We ran r2SCAN on Ca2Pt6Ge3 [P-62m, #189] and found that its quadrupole coupling size (Ge) is 43.0 MHz and its highest NQR line (Ge) is 6.88 MHz.
We ran r2SCAN on Gd2Pd2In [P4/mbm, #127] and found that its quadrupole coupling size (Pd) is 191 MHz, its highest NQR line (Pd) is 55.5 MHz, its field gradient Vzz (In) is 7.95 ×10²¹ V/m², its field gradient's asymmetry (In) is 0.00, its quadrupole coupling size (In) is 148 MHz and its highest NQR line (In) is 24.7 MHz.
We ran r2SCAN on Sc2GeSb [Cmcm] and found that its quadrupole coupling size (Sb) is 30.2 MHz and its highest NQR line (Sb) is 9.02 MHz.
We ran r²SCAN+rVV10 on C4H3BrN2O [P21/c, #14] and found that its quadrupole coupling size (Br) is 604 MHz and its highest NQR line (Br) is 302 MHz.
When Nb2CrIr9 [P4/mmm, #123] is calculated with r2SCAN, the quadrupole coupling size (Cr) is 3.45 MHz and the highest NQR line (Cr) is 1.72 MHz.
We ran r²SCAN+rVV10 on C7H8ClCuN3O2 [P-1, #2] and found that its quadrupole coupling size (Cl) is 19.5 MHz and its highest NQR line (Cl) is 10.6 MHz.
When BaTiRhP2 [I-4m2, #119] is calculated with r2SCAN, the quadrupole coupling size (Ti) is 25.5 MHz, the highest NQR line (Ti) is 5.47 MHz, the field gradient Vzz (Rh) is 4.65 ×10²¹ V/m², the field gradient's asymmetry (Rh) is 0.00, the field gradient Vzz (P) is 4.81 ×10²¹ V/m² and the field gradient's asymmetry (P) is 0.66.
When Sr2Au4Ge3As [P-4m2] is calculated with r2SCAN, the quadrupole coupling size (As) is 59.3 MHz and the highest NQR line (As) is 29.6 MHz.
When CdCl2·H2O [Cmcm, #63] is calculated with r²SCAN+rVV10, the quadrupole coupling size (Cl) is 14.6 MHz and the highest NQR line (Cl) is 7.32 MHz.
When Ca2Mg6Zn3 [P-62m] is calculated with r2SCAN, the quadrupole coupling size (Zn) is 3.79 MHz and the highest NQR line (Zn) is 1.09 MHz.
When InSnVCl6 [P312, #149] is calculated with r²SCAN+U+rVV10, the quadrupole coupling size (Cl) is 16.8 MHz and the highest NQR line (Cl) is 8.81 MHz.
We ran r2SCAN on LaCoIr [C2/m, #12] and found that its quadrupole coupling size (Co) is 33.4 MHz and its highest NQR line (Co) is 6.89 MHz.
When (NO2)AsF6 [C2/m, #12] is calculated with r²SCAN+rVV10, the quadrupole coupling size (N) is 0.116 MHz, the highest NQR line (N) is 0.112 MHz, the field gradient Vzz (O) is 12.8 ×10²¹ V/m², the field gradient's asymmetry (O) is 0.04, the quadrupole coupling size (O) is 7.91 MHz and the highest NQR line (O) is 2.37 MHz.
We ran r2SCAN on Lu3Au3Sb4 [I-43d] and found that its quadrupole coupling size (Sb) is 298 MHz and its highest NQR line (Sb) is 89.3 MHz.
When KNF6 [R-3m, #166] is calculated with r2SCAN, the quadrupole coupling size (N) is 0.017 MHz, the highest NQR line (N) is 0.013 MHz, the field gradient Vzz (F) is 38.0 ×10²¹ V/m² and the field gradient's asymmetry (F) is 0.03.
When TlYVCl6 [P-31c] is calculated with r²SCAN+U+rVV10, the quadrupole coupling size (V) is 0.160 MHz, the highest NQR line (V) is 0.034 MHz, the field gradient Vzz (Cl) is -5.39 ×10²¹ V/m², the field gradient's asymmetry (Cl) is 0.54, the quadrupole coupling size (Cl) is 10.7 MHz and the highest NQR line (Cl) is 5.58 MHz.
We ran r²SCAN+rVV10 on RbLuZnTe2S [Cmcm, #63] and found that its quadrupole coupling size (Lu) is 516 MHz, its highest NQR line (Lu) is 103 MHz, its field gradient Vzz (Zn) is -2.50 ×10²¹ V/m², its field gradient's asymmetry (Zn) is 0.57, its quadrupole coupling size (Zn) is 7.39 MHz and its highest NQR line (Zn) is 2.10 MHz.
When CuZnP2O7 [P-1, #2] is calculated with r²SCAN+U, the quadrupole coupling size (Zn) is 13.8 MHz and the highest NQR line (Zn) is 3.96 MHz.
We ran r²SCAN+rVV10 on C10H11Br3N4NiO [P-1, #2] and found that its quadrupole coupling size (O) is 9.12 MHz and its highest NQR line (O) is 2.55 MHz.
When Sr2ZnAl2 [Immm, #71] is calculated with r2SCAN, the quadrupole coupling size (Zn) is 11.2 MHz, the highest NQR line (Zn) is 3.35 MHz, the field gradient Vzz (Al) is 0.99 ×10²¹ V/m², the field gradient's asymmetry (Al) is 0.12, the quadrupole coupling size (Al) is 3.53 MHz and the highest NQR line (Al) is 1.06 MHz.
When MnTiO4 [I-4m2, #119] is calculated with r²SCAN+U, the quadrupole coupling size (Ti) is 3.21 MHz and the highest NQR line (Ti) is 0.688 MHz.
We ran r2SCAN on Ca2Pd4ZnGe3 [P-4m2, #115] and found that its quadrupole coupling size (Zn) is 5.48 MHz and its highest NQR line (Zn) is 1.64 MHz.
When TaCoRu2 [P4/mmm] is calculated with r2SCAN, the quadrupole coupling size (Co) is 31.9 MHz, the highest NQR line (Co) is 6.83 MHz, the field gradient Vzz (Ru) is 2.67 ×10²¹ V/m², the field gradient's asymmetry (Ru) is 0.01, the quadrupole coupling size (Ru) is 29.7 MHz and the highest NQR line (Ru) is 8.90 MHz.
We ran r2SCAN on Sr2LaBiO6 [P21/c] and found that its quadrupole coupling size (La) is 22.8 MHz, its highest NQR line (La) is 4.49 MHz, its field gradient Vzz (Bi) is 4.44 ×10²¹ V/m², its field gradient's asymmetry (Bi) is 0.74, its quadrupole coupling size (Bi) is 45.4 MHz and its highest NQR line (Bi) is 7.21 MHz.
When Ba2Ag3InGe4 [P-4m2, #115] is calculated with r2SCAN, the quadrupole coupling size (In) is 90.2 MHz and the highest NQR line (In) is 15.0 MHz.
When Ti5VSb2 [P-4m2] is calculated with r2SCAN, the quadrupole coupling size (Sb) is 41.1 MHz and the highest NQR line (Sb) is 12.2 MHz.
We ran r2SCAN on SrZrRh2 [P4/mmm, #123] and found that its quadrupole coupling size (Zr) is 5.52 MHz, its highest NQR line (Zr) is 1.66 MHz, its field gradient Vzz (Rh) is -0.64 ×10²¹ V/m² and its field gradient's asymmetry (Rh) is 0.00.
We ran r²SCAN+rVV10 on CsCu2AtCl2 [P21/m, #11] and found that its quadrupole coupling size (Cu) is 15.3 MHz, its highest NQR line (Cu) is 7.96 MHz, its field gradient Vzz (At) is 78.2 ×10²¹ V/m² and its field gradient's asymmetry (At) is 0.34.
We ran r²SCAN+U on Ba2Cu(AsO4)2 [P-1, #2] and found that its quadrupole coupling size (Cu) is 42.8 MHz, its highest NQR line (Cu) is 21.4 MHz, its field gradient Vzz (As) is -6.55 ×10²¹ V/m², its field gradient's asymmetry (As) is 0.57, its quadrupole coupling size (As) is 49.2 MHz and its highest NQR line (As) is 25.9 MHz.
We ran r2SCAN on SrNi4As2 [Cmmm, #65] and found that its quadrupole coupling size (As) is 47.5 MHz and its highest NQR line (As) is 23.8 MHz.
We ran r2SCAN on LaMg2Ga2 [I4/mmm, #139] and found that its quadrupole coupling size (Mg) is 3.94 MHz, its highest NQR line (Mg) is 1.18 MHz, its field gradient Vzz (Ga) is 1.19 ×10²¹ V/m², its field gradient's asymmetry (Ga) is 0.00, its quadrupole coupling size (Ga) is 4.91 MHz and its highest NQR line (Ga) is 2.46 MHz.
We ran r2SCAN on La6AsO12 [R-3, #148] and found that its quadrupole coupling size (As) is 11.3 MHz and its highest NQR line (As) is 5.65 MHz.